Q: What does r2SCAN give for Hf3In (P63/mmc) (remark: doubtful: two programs disagree under PBEsol)?
A: The extinction coefficient k at 589 nm is 2.768.

Q: What does GW (G₀W₀@r²SCAN) give for CuCd2GaS4 (Pmn21, no. 31) (on the lattice of CuCd2GaSe4) (remark: doubtful)?
A: The extinction coefficient k at 589 nm is 0.242.